Calculated properties

cubic ordered Sn$_{0.5}$Si$_{0.5}$Se$_{2}$ (F-43m) was studied in revPBE, where its density of states within about 0.2 eV of the Fermi level equals 2.056 states/eV per atom.
monoclinic ordered Ga$_{0.75}$Al$_{0.25}$P$_{0.75}$As$_{0.25}$ (Cm) (+1.5% isotropic strain within the (010) plane) was studied in PBEsol, where its longest distance from Al to its first shell of neighbours equals 2.474 Å and its strain normal to the (010) plane equals -0.793 %.
tetragonal ZrSnS$_{4}$ (P-4m2) was studied in PBE, where its energy of formation equals -0.7 eV per atom.
Within r²SCAN, trigonal Mg$_{2}$ZnO$_{3}$ (P-3m1) (+2.4% isotropic strain within the (0001) plane) is found to have a lattice constant a of 3.063 Å, a lattice constant c of 14.44 Å, a density of 4.584 g/cm³, a mean distance to the nearest neighbour of 2.132 Å, a shortest distance from O to its first shell of neighbours of 2.123 Å and a longest distance from O to its first shell of neighbours of 2.156 Å.
tetragonal CaNi$_{2}$Nb$_{2}$O$_{7}$ (I4/mmm) was studied in r²SCAN, where its largest spin moment on one atom equals 1.100 μB.
Within PBEsol, rhombohedral Li$_{2}$TaAsO$_{6}$ (R3) (cell parameters taken from Li$_{2}$TaNbO$_{6}$) is found to have a mean distance to the nearest neighbour of 1.938 Å and a mean distance from the As site to its 6 nearest neighbours of 1.886 Å.
Within PET-OMAD-S (machine-learned potential), wurtzite indium arsenide (P6$_{3}$mc) (+3% isotropic strain within the (0001) plane) is found to have an energy relative to the unstrained cell of 16.14 meV/atom and a mean in-plane stress, positive in tension of 2.958 GPa.
Within PBEsol, hexagonal LiPbSi (P6$_{3}$/mmc) (remark: doubtful; without LO-TO splitting) is found to have a top optical phonon of 314 cm⁻¹.